Calculated properties

HSE06 on r2SCAN geometries predicts that an H atom (of a hydroxyl; nearest O at 0.978 and 1.96 Å; its O has In at 2.13 Å (which has 5 O), In at 2.25 Å (6 O), In at 2.53 Å (6 O)) at interstitial H (charge +1; as a hydroxyl; nearest metals In at 2.4 Å, In at 2.6 Å, In at 2.7 Å, Zn at 2.7 Å and In at 3.1 Å) in amorphous indium gallium zinc oxide with an atomic ratio of In:Ga:Zn = 4:1:1 (remark: such values missed their lab check, which had only other elements; a learned potential made the glass) has a C_Q(²H) of 0.261 MHz and an asymmetry parameter of the nuclear quadrupole interaction of 0.04.

r2SCAN gives an H atom (neighbours Zn at 1.70 Å (which has 3 O), Zn at 1.99 Å (3 O), In at 2.07 Å (5 O); nearest O at 2.62 and 2.73 Å) at an O vacancy holding one H (charge +1; as H on metal; the missing O was bonded to 1 In and 3 Zn; nearest metals Zn at 1.8 Å, Zn at 2.0 Å, In at 2.2 Å, Zn at 2.6 Å and Ga at 3.3 Å) in amorphous InGaZnO$_{4}$ (a-InGaZnO$_{4}$) (remark: such values missed their lab check, which had only other elements; a learned potential made the glass) a C_Q(²H) of -0.036 MHz and an asymmetry parameter of the nuclear quadrupole interaction of 0.64.

LAK on r2SCAN geometries gives an H atom (neighbours In at 1.87 Å (which has 4 O), In at 2.10 Å (4 O); nearest O at 2.67 and 2.73 Å) at an O vacancy holding one H (charge +1; as H on metal; the missing O was bonded to 2 In and 1 Ga; nearest metals In at 2.1 Å, In at 2.4 Å, Zn at 2.6 Å, Ga at 2.7 Å and Zn at 3.1 Å) in amorphous indium gallium zinc oxide with an atomic ratio of In:Ga:Zn = 2:1:1 (remark: such values missed their lab check, which had only other elements; a learned potential made the glass) a C_Q(²H) of 0.040 MHz and an asymmetry parameter of the nuclear quadrupole interaction of 0.42.

r2SCAN gives an H atom (neighbours In at 1.78 Å (which has 5 O), In at 1.96 Å (5 O); nearest O at 2.35 and 2.43 Å) at interstitial H (charge -1; as H on metal; nearest metals In at 1.8 Å, In at 2.0 Å, In at 2.8 Å, In at 3.0 Å and In at 3.4 Å) in amorphous In-Ga-Zn oxide (In:Ga:Zn = 3:1:2) (remark: such values missed their lab check, which had only other elements; a learned potential made the glass; usually not the lowest form at this charge; includes a lasting rearrangement of the glass) a C_Q(²H) of 0.072 MHz and an asymmetry parameter of the nuclear quadrupole interaction of 0.17.